Simulation summary

According to G0W0@ωB97X-D3(BJ)//ωB97X-D3(BJ), gaseous GaH2(OSiMe3) (name: dihydrido(trimethylsiloxo)gallium) has a binding energy of occupied level 1 (counted from the highest, with levels of like energy grouped) of 10.3 eV.
According to r2SCAN, the Ta-C pair (Ta on Mo's site and interstitial C) in Mo (space group Im-3m) (108-site supercell, 2.22 Å apart, sharing 4 host neighbours, C beside 5 Mo) has a shortest C-Mo distance of 1.95 Å.
According to HSE06-D3(BJ)//r2SCAN+rVV10, the reaction Al(CH3)3(g) + H* → Al(CH3)2* + CH4(g) (exchange with a surface group; the molecule's C atom bonds to the surface group's H atom, and the rest of the molecule stays on the surface) at a surface N atom on H-covered InN(000-1) (H on three top atoms in four, 1.30 nm² cell) (remark: not checked against measurements) has an activation barrier (from the adsorbed state) of 1.64 eV, a transition-state energy (relative to the separated reactants) of -0.98 eV and a reverse barrier (from the adsorbed products) of 0.52 eV.
At the r2SCAN on HSE06 geometries level, the As_Si–Mg_Si center in 4H-silicon carbide (space group No. 186) (4H polytype, charge 0, spin 1/2, on the quasi-cubic site of Si and the quasi-cubic site of Si, about C1 symmetry, nucleus: As with 4 C at 1.86 to 1.93 Å, part of the defect, 5.01 Å from the atom with the most spin) shows a quadrupole coupling eQVzz/h of ⁷⁵As of -38.8 MHz and a net spin on the atom (in its Voronoi cell) of 0.002 electrons.
According to r2SCAN, P_C–H complex near the SiO₂/4H-SiC(11-20) interface (Δz = 2.1 Å into 4H-SiC from interface 1) (remark: one site in one model; a metastable level in HSE06; the same calculation in HSE06 missed its lab check) has a transition level above valence band of 4H-SiC (-1/-2) of 2.45 eV.
At the RPBE//rev-vdW-DF2 level, the reaction SiI2OC(CH3)(CHC(CH3)(O))* → SiIOC(CH3)(CHC(CH3)(O))* + I* on Ni/Si-terminated NiSi(010) (axes b < a < c) (remark: the barrier may be too low, as DFT didn't follow the whole path; may include a sideways shift of the top layer, which this method favours) shows an activation barrier from the adsorbed reactant of 0.62 eV.
According to DD-PBE0 on HSE06 geometries, the Os_Hf defect in m-hafnium dioxide (charge +1, spin 3/2, about C1 symmetry, nucleus: Os with 6 O at 1.89 to 2.05 Å, part of the defect and with the most spin) (remark: transition-metal guests' couplings missed their lab check; much of the isotropic part may be the PAW potential's error; the PAW potential made test molecules' isotropic parts too large; the orbital term is left out, and may be large; the isotropic part lacks core polarization) has an isotropic ¹⁸⁹Os hyperfine coupling a of -323 MHz.
According to LDA + Kubo-Greenwood on PBEsol geometries, random substitution of aluminum by silver in Al₃Sc (scandium trialuminide) (space group No. 221) (8% of Al sites, equivalent to 5.8 per 100 total lattice sites, no thermal vibrations, isotropic average) has a residual resistivity of 33.5 μΩ cm and a residual resistivity per defect concentration of 5.8 μΩ cm per % of sites.
According to harmonic transition-state theory on RPBE//rev-vdW-DF2, the reaction Ni(dmap)2* → Ni(CH3N(CH3)CH2C(CH3)O)(dmap)* + H* on Al/Ni-terminated NiAl(110) precovered with 4.9 C2H5 per nm² (1.64 nm² cell, dmap: 1-dimethylamino-2-propoxide) (remark: the barrier may be too high, as the path starts above the reactants' lowest state; may be too fast, as any rise to the separated fragments isn't counted) has a log10 of the reaction probability per collision from the gas (300 °C, if the layer doesn't block it) of -28.6.
According to PBE0-D3(BJ)/SMD//B3LYP-D4, the aqueous cleavage of the Si-Si bond of Si(OH)F-Si on an edge of a ten-atom cage cut from silicon and capped with H, as on a (100) face (a cluster model of silicon) by F⁻ with NH4⁺ (3 further explicit waters, etchant at 1 mol/L, its parts already together, associative path) (remark: this method missed its lab check) has a Gibbs energy barrier at 25 °C (largest rise from the reactants or any minimum reached first) of 32.5 kJ/mol and a log10 of the Eyring rate per bond in s⁻¹ (25 °C, 1 mol/L of preassociated etchant) of 7.1.
According to HSE06 ΔSCF on r2SCAN+rVV10 geometries, a surface Ga atom (bonded to 3 O, and to F of the adsorbate; 0.1 Å below the adsorbate-free surface's top heavy atom; one of 2 alike) beside reacted WF6 (split into F5W (on Ga and O) and F (on Ga)) on pristine (010) facet of β-phase Ga₂O₃ (adsorption density 0.73 nm⁻²) (remark: its lab check passed, but had no case like this; the surface is metastable, as it has a lower form; other products may be lower) has a core-level Ga 2p3/2 binding-energy shift (relative to the substrate's own line) of 0.09 eV.
According to RPBE, Fe GB diffusion in fcc Al (along the Σ7 (321)[-111] symmetric tilt GB) (remark: the same calculation in r2SCAN missed its lab check) has an energy of the substitutional Fe above the most stable state of Fe there of 0.42 eV and an energy of the Fe interstitial or interstitialcy above the most stable state of Fe there of 0.00 eV.
According to HSE06, the S_As–V_Ga center in GaAs (gallium(III) arsenide) (charge 0, spin 1, about Cs symmetry, nucleus: As with 4 Ga at 2.45 to 2.48 Å, 4.11 Å from the atom with the most spin, mean of 2 alike) (remark: the ground state is unsure; the isotropic part lacks core polarization; in a test radical the isotropic part was over 25% off the all-electron value) has an isotropic ⁷⁵As hyperfine coupling a of 14.0 MHz and an axial ⁷⁵As hyperfine coupling b (A∥ = a + 2b) of 8.10 MHz.
At the ωB97M-V//ωB97X-D3(BJ) level, the gas-phase dissociation SiF(NMe2)⁺ → SiF + NMe2⁺ (rearranged) (remark: not checked against measurements) shows a dissociation energy at 0 K of 1.01 eV.
According to r2SCAN molecular dynamics, the recoil ejection of O from the surface of initially bare Ru(10-10), then modified (added O: 17.4 per nm²) (kick along the outward normal to the O atom, which has 2 O-Ru bonds to the surface and is outermost, 0.92 nm² cell at 0 K, one trajectory after a recoil of 6.749 eV) has a gain in potential energy (at 6.14 fs) of 1.17 eV, a gain in potential energy (at 13.39 fs) of 3.17 eV, a gain in potential energy (at 22.59 fs) of 4.42 eV, a gain in potential energy (at 34.46 fs) of 5.24 eV, a gain in potential energy (at 49.48 fs) of 5.62 eV and a gain in potential energy (at 72.99 fs) of 5.77 eV.
According to HSE06 on r2SCAN geometries, thallium-doped diamond (Fd-3m, 1.56% of C sites substituted, 2.8×10²¹ cm⁻³) (periodically doped with neutral impurities, r2SCAN cell parameters from before doping, excluding SOC) (remark: not checked against measurements; the valence band edge is ill-defined) has a calculated mean energy of the minority-spin Tl p level in the gap (above the valence band edge) of 1.32 eV, a calculated bottom of the minority-spin Tl p level in the gap (above the valence band edge) of 0.88 eV, a calculated top of the minority-spin Tl p level in the gap (above the valence band edge) of 1.58 eV, a filling of the minority-spin Tl p level in the gap of 71 % and a share on Tl of the minority-spin Tl p level in the gap of 28 %.